Computed values

Within r2SCAN, the (10-10) surface of LaNiIn (P-62m) (ending in La over Ni) is found to have a mean tensile surface stress (τ11 + τ22)/2 of 1.1 N/m.
Within r2SCAN+rVV10, Sr6Bi3O2 (001) (No. 139) (top layer Sr, then Bi) is found to have a mean tensile surface stress (τ11 + τ22)/2 of 0.4 N/m.
Within r2SCAN, AgCuGeSe3 (010) (No. 9) (top layer half a layer of Ag2Se2, then CuGe) is found to have a mean tensile surface stress (τ11 + τ22)/2 of 0.0 N/m.
Within r2SCAN, the (001) surface of PrNi2P2 (I4/mmm) (ending in half a plane of Pr over P) is found to have a mean tensile surface stress (τ11 + τ22)/2 of 1.7 N/m.
Within r2SCAN+rVV10, Er6MnBi2 (10-10) (No. 189) (top layer Er, then Bi) is found to have a mean tensile surface stress (τ11 + τ22)/2 of 0.3 N/m.
The (101) surface of ZrTa4Nb5 (P4/mmm) (ending in TaNb over TaNb and ZrNb) was studied in r2SCAN, where its mean tensile surface stress (τ11 + τ22)/2 equals 2.1 N/m.
Within r2SCAN+rVV10, Ba3SiI2 (010) (No. 70) (top layer Ba, then BaSiI2) is found to have a mean tensile surface stress (τ11 + τ22)/2 of 0.3 N/m.
Within r2SCAN, Ca5Pd2In (101) (No. 140) (top layer half a layer of Ca, then Ca and Pd) is found to have a mean tensile surface stress (τ11 + τ22)/2 of 0.4 N/m.
Within r2SCAN, the (001) surface of YSn2 (Cmcm) (ending in YSn2 over YSn2) is found to have a mean tensile surface stress (τ11 + τ22)/2 of 1.4 N/m.
Within r2SCAN, Ta2Mo2C3 (201) (No. 12) (top layer Mo, then C) is found to have a mean tensile surface stress (τ11 + τ22)/2 of 2.8 N/m.
The (101) surface of MgMnRh4Ga2 (P4/mmm) (ending in half a plane of MgMn over 2 Rh) was studied in r2SCAN, where its mean tensile surface stress (τ11 + τ22)/2 equals 2.3 N/m.
Within r2SCAN+rVV10, AgIn2AsTe2 (116) (No. 119) (top layer AgIn2AsTe2, then AgIn2AsTe2) is found to have a mean tensile surface stress (τ11 + τ22)/2 of 0.6 N/m.